Calculated properties

* ordered Hf0.5Zr0.5Ir3 [P4/mmm], Ti on the Zr site (Ti_Zr), 1 in 4: OFR2 (remark: doubtful: it includes the strain energy of another functional's geometry) substitution energy 0.19 eV
* V7Co [Im-3m], Ti on the vanadium site (Ti_V) (next to 8 V), 1 in 28: DFT-r2SCAN substitution energy 0.55 eV
* ordered HfSn0.5Ge0.5O4 [Cmm2], Ti on the Sn site (Ti_Sn), 1 in 4: DFT-PBEsol substitution energy -4.20 eV
* 4H-SnS2, Cu on the Sn site (Cu_Sn), 1 in 8: rVV10 substitution energy 2.33 eV
* BaY2O4 [Fd-3m], Ca on the Ba site (Ca_Ba), 1 in 8: DFT-HSE06 substitution energy -0.43 eV
* CaNi4Ga8 [C2/m], Cd substituting for Ga (site 3 of 4), 1 in 16: DFT-PBEsol substitution energy 0.73 eV
* TaPd2 [Immm], Ni on the Pd site (Ni_Pd), 1 in 18: optPBE-vdW (remark: doubtful: it includes the strain energy of another functional's geometry) substitution energy 0.41 eV
* InGa4AlSb6 [Pm], Ge substituting for Al, 1 in 4: DFT-HSE06 (remark: doubtful: it includes the strain energy of another functional's geometry) substitution energy 1.31 eV
* Li2CaGe [Fm-3m], Zn substituting for Li, 1 in 32: DFT-HSE06 (remark: doubtful: it includes the strain energy of another functional's geometry) substitution energy 1.24 eV
* V5Mn6Ga [C2/m], Ta on the vanadium site (Ta_V) (site 2 of 3), 1 in 10: DFT-PBEsol (remark: doubtful: it relaxed to a cell whose proportions differ from the given one's by over 8%) substitution energy 0.38 eV
* TaW3Mo4 [Pmmm], vanadium on the W site (site 2 of 2), 1 in 12: PET-OMAD-S (machine-learned potential) substitution energy -0.23 eV
* MgGeAs2 [I-42d], Cu substituting for Ge, 1 in 10: PET-OMat-S (machine-learned potential) substitution energy 1.65 eV
* TiAl5 [C2/m], Ga on the Al site (Ga_Al) (site 1 of 3), 1 in 30: PET-MAD-S 1.6 (machine-learned potential) substitution energy 0.13 eV
* chalcopyrite ZnGeP2 [I-42d], Cd on the Ge site (Cd_Ge), 1 in 8: rev-vdW-DF2 (remark: doubtful: it includes the strain energy of another functional's geometry) substitution energy 1.44 eV
* U2Ru2Sn [P4/mbm], Pb on the Sn site (Pb_Sn), 1 in 6: DFT-HSE06 (remark: doubtful: it includes the strain energy of another functional's geometry) substitution energy 0.79 eV
* ScHf2Al9 [P4/mmm], Ga substituting for Al (site 4 of 4), 1 in 36: r2SCAN+SOC (remark: doubtful: it includes the strain energy of another functional's geometry) substitution energy -0.01 eV
* Ba2Zn4Ga3Ge [C222], Cd substituting for Ga (5-fold site), 1 in 9: r2SCAN+rVV10 (remark: doubtful) substitution energy 0.41 eV
* ordered In0.2Al0.8P [I-4m2], Sn on the In site (Sn_In), 1 in 5: DFT-r2SCAN substitution energy 1.66 eV
* GaAl2N2P [P1], Ge on the Al site (Ge_Al) (site 3 of 4), 1 in 8: WC (remark: doubtful: it includes the strain energy of another functional's geometry) substitution energy 3.00 eV
* NbMo5Pt2 [P-4m2], Zn on the Pt site (Zn_Pt), 1 in 8: TM (remark: doubtful: it includes the strain energy of another functional's geometry) substitution energy 0.49 eV
* rhombohedral BaBiO3 [R-3], Al substituting for Bi (site 1 of 2), 1 in 8: r2SCAN+SOC (remark: doubtful: it includes the strain energy of another functional's geometry) substitution energy -4.00 eV
* WPO5 [C2/c], F on the O site (F_O) (site 2 of 3), 1 in 20: DFT-PBEsol substitution energy 1.20 eV
* ordered Sn0.5Si0.5O2 [Cmmm], Al on the Si site (Al_Si), 1 in 4: DFT-r2SCAN substitution energy 0.67 eV
* Pt3NiAl5 [P3m1], Pb on the Al site (Pb_Al) (site 4 of 5), 1 in 20: DFT-r2SCAN substitution energy 1.79 eV